Computed values

compound, space group, case, method, remark, result
silver(I) carbonate (Ag2CO3), No. 12, in the Na2CO3 lattice, PBE, -, average nearest-neighbor distance 1.677 Å; mean first-shell distance at the Ag site 2.534 Å
Se10Sn2Ti2W, -, sheet, PBE, -, average nearest-neighbor distance 2.577 Å; vertical height h between the lowest and highest atoms 3.214 Å; cell length a 6.380 Å; lattice parameter b 18.61 Å; mean distance between the tungsten site and the 6 closest atoms 2.557 Å
InN5Sc3Y, No. 160, "biaxially strained by +3.6% in the (0001) plane, cell otherwise fixed", PBEsol, -, average nearest-neighbor distance 2.329 Å; shortest N–neighbor distance in the first coordination shell 2.285 Å; longest center-to-vertex distance in the N coordination polyhedron 2.403 Å
SeTeW, -, sheet, PBE, -, average nearest-neighbor distance 2.631 Å; vertical height h between the lowest and highest atoms 3.773 Å; cell length a 3.357 Å; lattice parameter b 6.271 Å; mean distance between the tungsten site and the 8 closest atoms 2.714 Å
TaSnS2Se2, -, "sheet, -1.6% biaxial strain in its plane", LDA, -, average nearest-neighbor distance 2.497 Å; vertical height h between the lowest and highest atoms 3.170 Å; shortest S–neighbor distance in the first coordination shell 2.432 Å; longest center-to-vertex distance in the S coordination polyhedron 2.625 Å
LuVN2F2, P-4m2, -, PBE, doubtful, average nearest-neighbor distance 1.977 Å
AgCo2Pd, No. 187, "+1.6% strain along [1-100], no Poisson relaxation", PBE, -, average nearest-neighbor distance 2.662 Å; shortest Pd–neighbor distance in the first coordination shell 2.629 Å; longest center-to-vertex distance in the Pd coordination polyhedron 2.733 Å
Sn3Si5, P-43m, on the lattice of Si5Ge3, PBEsol, -, average nearest-neighbor distance 2.321 Å; mean distance between the tin site and the 4 closest atoms 2.435 Å
AsClCuLi, No. 59, in the LiAgAsCl lattice, PBEsol, -, average nearest-neighbor distance 2.435 Å; mean distance between the copper site and the 7 closest atoms 2.672 Å
BaPtAl, P-6m2, on the lattice of BaPtSb, PBEsol, -, average nearest-neighbor distance 2.940 Å; mean distance between the aluminum site and the 3 closest atoms 2.620 Å
GeSc2Se2Te2, No. 44, "biaxially strained by -3% in the (001) plane, cell otherwise fixed", LDA, -, average nearest-neighbor distance 2.650 Å; shortest Te–neighbor distance in the first coordination shell 2.694 Å
anatase (titania), -, "biaxially strained by -3% in the (110) plane, cell otherwise fixed", PBEsol, -, average nearest-neighbor distance 1.893 Å; shortest Ti–neighbor distance in the first coordination shell 1.893 Å; longest center-to-vertex distance in the Ti coordination polyhedron 1.960 Å
alpha-tungsten monoboride, No. 141, "-3% strain along [110], no Poisson relaxation", r2SCAN, -, average nearest-neighbor distance 2.061 Å; shortest B–neighbor distance in the first coordination shell 1.864 Å; longest center-to-vertex distance in the B coordination polyhedron 1.864 Å
Mn2N2Ni3Pd3, No. 99, in the Pd3Ni3Zn2N2 lattice, PBE, -, average nearest-neighbor distance 2.094 Å; mean distance between the manganese site and the 12 closest atoms 2.807 Å
HfSi4Zr3, No. 25, in the HfTi3Si4 lattice, PBE, -, average nearest-neighbor distance 2.628 Å; mean distance between the zirconium site and the 12 closest atoms 2.827 Å
Au3Cu3Sn2, No. 38, +3.38% [001]/[100] shear strain, LDA, -, average nearest-neighbor distance 2.598 Å; shortest Au–neighbor distance in the first coordination shell 2.614 Å